DFT results

PBEsol ΔSCF on r2SCAN+rVV10 geometries predicts that an F atom (bonded to Hf of the surface) of reacted XeF2 (split into Xe (on Hf) and 2 × F (on Hf)) on bare monoclinic HfO2(-111) (coverage 0.76 per nm²) (remark: not checked against measurements; other products may be lower) has a F 1s BE shift (reference: F attached to Xe in XeF2 vapor) of -2.47 eV.